First-principles data

We ran HSE06 on WPO4F in C2/c and found that its density of states within about 0.4 eV of the Fermi energy is 0.126 states/eV per atom.
When Hf2Nb2CN3(110) surface in P2/m (d_slab = 10.7 Å) is calculated with HISS, the density of states within about 0.2 eV of the Fermi energy is 0.217 states/eV per atom.